Calculated properties

## B20 FeSi, no spin
r²SCAN results
atomic volume: 10.7 Å³/atom

## MgIn₂N₂ (space group No. 194)
the study of doping limits (r²SCAN, against HSE06's band edges) results
p-type doping limit relative to the valence band maximum: 0.33 eV
E_CBM − E_pin for n-type doping: -0.52 eV
max(n-type doping limit below CBM, p-type doping limit above VBM): 0.33 eV

## Mo6Co7 (space group R-3m), (0001) surface
r²SCAN results
ΔE_ads(H₂O) at the r²SCAN level: -0.97 eV
ΔE_ads(NH₃) at the r²SCAN level: -1.38 eV
H₂O adsorption energy minus NH₃ adsorption energy with the r2SCAN meta-GGA functional: 0.409 eV

## Tm₂MgS₄ (space group No. 227)
the study of doping limits (r²SCAN, against HSE06's band edges) results
E_CBM − E_pin for n-type doping: -0.61 eV
p-type doping limit relative to the valence band maximum: 0.58 eV
lower of the two doping limits, each measured into the gap from its band edge: -0.61 eV

## ZrTaN (space group No. 129)
r²SCAN+rVV10 results
modulus of elasticity in shear: 113 GPa
modulus of elasticity: 291 GPa

## InWO4 (space group Cmmm)
r²SCAN+U results
OH adsorption free energy: -0.55 eV
oxygen evolution overpotential η: 2.02 V
reaction Gibbs energy ΔG of the OH-to-O step: 0.24 eV
distance of the descriptor ΔG(*O) − ΔG(*OH) from 1.6 eV: 1.36 eV

## TlBi₂Se₄ (space group No. 166)
r²SCAN+rVV10 results
bulk modulus B0: 39 GPa

## Sr₃CaS₄ (space group No. 65), (2 0 1) surface
r²SCAN results
surface formation energy: 0.46 J m⁻²

## Li₆Ba₂Mg (space group No. 12)
r²SCAN+rVV10 results
Wulff shape elongation: 1.07
flatness of the equilibrium crystal shape: 1.006
area fraction of the dominant facet family in the Wulff shape: 16 %
area-averaged γ of the equilibrium crystal shape (ECS): 0.48 J m⁻²
formation energy of a 5-nanometer particle: 0.123 eV atom⁻¹
sphericity (Wulff construction): 0.97

## CaPd₂Sb (space group No. 62)
r²SCAN results
magnetic moment: 0.00 μ_B/atom

## V5Ru6Ge (space group P2/m)
r²SCAN results
atomic volume: 13.4 Å³/atom

## Mg₄₀Zn₇SnN₃₂ (space group No. 44), (0 1 1) surface
r²SCAN results
remark: may be polar
surface formation energy: 1.29 J m⁻²